Calculated properties

6-coordinate surface site on α-AlF3(01-12), top Al atom (originally bonded to 6 F) carrying 2 SCH3 (the surface has 2 F fewer), 1.92 nm² supercell; r2SCAN+rVV10; net Bader charge on the Al atom: 2.56 e; sum of the Bader charges of the ligands: -1.43 e; outward movement of the Al atom: -0.06 Å; smallest bond length linking the aluminum atom to the surface: 1.81 Å; residual coordination number of the Al atom to the surface: 4
Al_Ti in an amorphous-ZrO2 stack between TiN(001) electrodes carrying 5.2×10¹⁴ additional O per cm², outermost electrode layer at interface 1, site coordinated by 5 N + 1 O, 8.6×10¹³ cm⁻²; PBEsol (remark: one site in one model); Q_Bader(Al): 2.47 e